crystal	symmetry	system	theory	remark	result
SrAg3Si2	P6/mmm	-	optB88-vdW	-	calculated Eg 0.00 eV
TaWAu8	Cmmm	-	PET-MAD-S 1.6 (machine-learned potential)	-	E_form 0.04 eV per atom
WRuCoPt	Pmmm	in the unit cell of WRuCoNi	r²SCAN	-	net magnetic moment μ 0.24 Bohr magnetons per atom
IrNi	P4/mmm	-	HSE03	-	calculated Eg 0.00 eV
CsK2Rb2F5	C2/m	-	HSE	-	calculated Eg 7.66 eV
Ti3Pd	Cmcm	-	HSE	-	DOS within ~0.2 eV of EF 0.665 states/eV per atom
Hf4VRu	P4/mmm	-	optPBE-vdW	not the ground state	DOS within ~0.2 eV of EF 1.248 states/eV per atom; near-EF spin polarization 0.66 %; largest atomic spin magnetic moment 1.641 μ_B
Pb3Sn3Se2Te4	C2/m	-	MS-B86bl	-	volume per atom 31.7 Å³/atom
LaYO4	P1	-	GGA-PBEsol	-	volume per atom 13.9 Å³/atom
MoIrGeSi	Cmmm	-	r2SCAN+SOC	-	DOS within ~0.2 eV of EF 0.518 states/eV per atom
In2AlNSb2	I-4m2	-	r²SCAN	-	volume per atom 25.6 Å³/atom
Zr5Ru3	P4/mmm	-0.75% uniaxial strain along [110]	r2SCAN+SOC	-	volume per atom 18.6 Å³/atom